Computed values

r²SCAN-D4/SMD//B3LYP-D4 gives breaking of the Si-C linkage in Si(OH)₂F-CH₂SiH₃ (model of SiC or SiCO) by two HF molecules, aqueous (explicit solvation by 3 extra waters, 1 molar etchant in preassociated form, associative channel) (remark: this method missed its lab check; the change with temperature is unreliable; B3LYP-D4 and ωB97M-V disagree, so the saddle may be misplaced) a log10 of the Eyring rate per bond in s⁻¹ (80 °C, 1 mol/L of preassociated etchant) of -7.0.